Calculated properties

amorphous InGaZnO4 of low density (5.53 g/cm³), O atom (neighbours Ga at 1.82 Å (which has 4 O), In at 2.07 Å (4 O), In at 2.20 Å (5 O); 2.48 Å from the defect) at interstitial H (charge -1; as H on metal; nearest metals In at 2.0 Å, In at 2.0 Å, Zn at 2.4 Å, Zn at 2.9 Å and In at 3.1 Å) by r²SCAN (remark: such values missed their lab check; a learned potential made the glass; usually not the lowest form at this charge) -> ¹⁷O QCC (C_Q) 5.94 MHz, EFG tensor asymmetry 0.14